Simulation summary

formula; system; functional; remark; binding energy (positive if bound) relative to 2 free Cl atoms (charge +2 before and after) [eV]; binding energy (positive if bound) relative to 2 free Cl atoms (Fermi level at the VBM of amorphous InGaZnO4) [eV]; binding energy (positive if bound) relative to 2 free Cl atoms (Fermi level at mid-gap of amorphous InGaZnO4) [eV]
an O vacancy with added 2 Cl near the interface of amorphous Al2O3 on amorphous InGaZnO4; 0.2 Å into the amorphous InGaZnO4 from interface 1; hybrid DFT (HSE06); "one site in one model; a lower structure may be missing; its depth differs with its charge; not checked against measurements"; 2.02; 2.02; 2.02